- 4H-SiC [P63mc], Ge on Si's site next to a vacancy of C, 4H polytype, charge -1, spin 1/2, on the hexagonal site of C and the hexagonal site of Si, about C1 symmetry: PBEsol on HSE06 geometries total spin-up minus spin-down population of the C atoms 0.33 electrons, total spin-up minus spin-down population of the Ge atoms 0.07 electrons, total spin-up minus spin-down population of the Si atoms 0.60 electrons
- beta-Si3N4 [P63/m], interstitial C, charge +3, spin 1/2, about Cs symmetry: DD-PBE0 on HSE06 geometries total spin-up minus spin-down population of the C atoms 0.55 electrons, total spin-up minus spin-down population of the N atoms 0.34 electrons, total spin-up minus spin-down population of the Si atoms 0.11 electrons
- Si, complex of interstitial C and a C substitutional, charge -1, spin 1/2, about C2v symmetry: DD-PBE0 on HSE06 geometries total spin-up minus spin-down population of the C atoms 0.57 electrons, total spin-up minus spin-down population of the Si atoms 0.43 electrons
- α-quartz SiO2, complex of a Ge-on-Si substitution and a C-on-O substitution, charge -1, spin 1/2, about C1 symmetry: HSE total spin-up minus spin-down population of the C atoms 0.82 electrons, total spin-up minus spin-down population of the Ge atoms 0.03 electrons, total spin-up minus spin-down population of the O atoms 0.11 electrons, total spin-up minus spin-down population of the Si atoms 0.04 electrons
- monoclinic HfO2, complex of a N-on-O substitution and a C-on-O substitution, charge +2, spin 1/2, on the O site with 3 Hf at a mean 2.08 Å and the O site with 3 Hf at a mean 2.08 Å, about C1 symmetry: r2SCAN on HSE06 geometries total spin-up minus spin-down population of the C atoms 0.41 electrons, total spin-up minus spin-down population of the Hf atoms 0.23 electrons, total spin-up minus spin-down population of the N atoms 0.21 electrons, total spin-up minus spin-down population of the O atoms 0.15 electrons